Calculated properties

| Compound | Space group | Method | one-shot GW bandgap before subtracting the exciton binding energy [eV] |
|---|---|---|---|
| Cs$_2$MgTe$_2$ | P4$_2$/mcm, no. 132 | G0W0@r2SCAN, before the exciton | 3.88 |
| TiV2MoO10 | Pc | G0W0@r2SCAN, before the exciton | 3.52 |
| Sr$_4$YBi$_2$AlO$_{12}$ | P-1, no. 2 | G0W0@r2SCAN, before the exciton | 3.52 |
| Al$_2$Ge$_5$O$_{13}$ | P-1, no. 2 | G0W0@r2SCAN, before the exciton | 5.72 |
| InAs$_3$O$_9$ | R-3m, no. 166 | G0W0@r2SCAN, before the exciton | 4.81 |
| ordered Sr$_{0.75}$Ca$_{0.25}$Se | Cmmm, no. 65 | G0W0@r2SCAN, before the exciton | 3.97 |
| H$_2$SiCO | Pnma, no. 62 | G0W0@r2SCAN, before the exciton | 7.47 |